DFT results

| formula | space group | case | method | remark | result |
|---|---|---|---|---|---|
| C8H8N4O2 | P21/c | at 2 GPa | DD-RSH-CAM | - | calculated direct band gap 7.313 eV |
| Hf3RhNi2Al3 | P-62m | - | PBEsol | - | lowest q = 0 optical phonon frequency ν_opt (minus sign if imaginary) 106.1 cm^-1 |
| C22H12S4 | P-1 | at 2 GPa | r²SCAN+D3(BJ) | doubtful: the cell isn't fully relaxed | electron effective mass 2.68 m_0 |
| orthorhombic CsRbNa2SeS | Amm2, no. 38 | - | HSEsol | doubtful: it includes the strain energy of another functional's geometry | ΔE vs. Imm2 order -0.768 meV atom⁻¹ |
| CrRu2ZnHg | Pmmn | - | r²SCAN | - | electronic density of states near the Fermi level (within about 0.4 eV) 0.788 states/eV per atom |
| tetragonal MnAu4CuGa2 | P4/mmm, no. 123 | - | PBEsol+DMFT | not the ground state | largest persistent d-electron local moment in the paramagnet 3.736 μB; largest instantaneous d-electron local moment 3.843 μB |
| trigonal Al3B3N4P2 | P3m1, no. 156 | - | r²SCAN+rVV10 | - | formation energy from the elements -0.70 eV/atom |
| rhombohedral Ga7P4Sb3 | R3m, no. 160 | biaxial ε∥ = +0.75%, (11-20) plane | PBEsol | - | strain energy Es 1.038 meV atom⁻¹; mean in-plane stress σ∥ (positive = tensile) 1.056 GPa |